According to TASK, oxygen-vacancy–sulfur complex near the interface of an amorphous HfO₂ film on amorphous In₂O₃ (0.0 Å into the amorphous HfO2 from interface 1) (remark: one site in one model; a metastable level in HSE06; the glass itself may hold the carrier; the same calculation in HSE06 missed its lab check) has a transition level above valence band of amorphous In2O3 (+2/+1) of 1.46 eV and a transition level above valence band of amorphous In2O3 (+1/0) of 0.68 eV.